Calculated properties

When ilmenite-type ZnGeO3 is calculated with PBEsol, with HSE06's band energies, the acoustic phonons' share of the electrons' resistance, to the nearest 5% is 0.00 %, the momentum relaxation time of electrons is 41 fs, the electron mobility from full matrix elements, along the best axis is 290 cm²/(V s), the size of the Seebeck coefficient with 10¹⁸ electrons per cm³, by that model is 280 μV/K, the electrons' density-of-states mass on HSE06's bands is 0.27 mₑ and the electron mobility in the basal plane, where the crystal is tetragonal, trigonal or hexagonal is 290 cm²/(V s). When As1 Cd1 In1 S1 (space group R3m) is calculated with r2SCAN with the gap of HSE06, with independent particles, the film's extinction coefficient k at 193 nm is 1.92 and the film's refractive index n at 193 nm is 1.97. When KAlTe2 (space group I4/mcm) is calculated with r2SCAN+rVV10, the bulk modulus is 24 GPa. We ran r2SCAN meta-GGA on Ag3 Au2 Sn1(110) surface (space group Fddd) and found that its work function is 4.7 eV.